First-principles data

crystal	symmetry	theory	electron effective mass [electron masses]
Ba3SiS5	I4/mcm, no. 140	r²SCAN+rVV10	1.20
double perovskite Sm2CoMnO6	-	r²SCAN+U	2.00
Ba2TeS	P4/mmm, no. 123	r²SCAN+rVV10	0.40
PaOCl	C2/m, no. 12	r²SCAN+rVV10	3.30
NaAuThTe3	Cmcm	r²SCAN+rVV10	0.77
MnC2O4·3H2O	Pcca, no. 54	r²SCAN+U+rVV10	22.00
RaMn2O(PO4)2	C2, no. 5	r²SCAN+U	23.00
Ba4HfS6	R-3c, no. 167	r²SCAN+rVV10	1.60
CsK2MgF5	Immm, no. 71	r²SCAN	0.61
Ag2MnGeSe4	Pmn21, no. 31	r²SCAN+rVV10	0.20
TbTmH2Br4	P-6m2	r²SCAN+rVV10	1.40
VOF2	P2, no. 3	r²SCAN+U	3.30
Pb3MnBr8	C222, no. 21	r²SCAN+U+rVV10	0.36
CaMo(BO3)2	C2/c, no. 15	r²SCAN+U	11.00
SrLu2F8	C2/m	r²SCAN	0.66
AuAsP2O8	C2/m, no. 12	r²SCAN	0.84
Rb3(B12H12)I	R-3m, no. 166	r²SCAN	0.43
Eu2TmTaO6	C2/m, no. 12	r²SCAN	0.61
Ba2YAlSe5	P-1, no. 2	r²SCAN+rVV10	0.55
Mg5Te4Se	P3m1, no. 156	r²SCAN+rVV10	0.38
KNa2TlCl6	R3, no. 146	r²SCAN+rVV10	1.60
AgPdO2	C2/m, no. 12	r²SCAN	0.50
Hf7SiO16	P-1, no. 2	r²SCAN	4.40
Mn4SnH2Si4B2O18	P-1	r²SCAN+U	0.53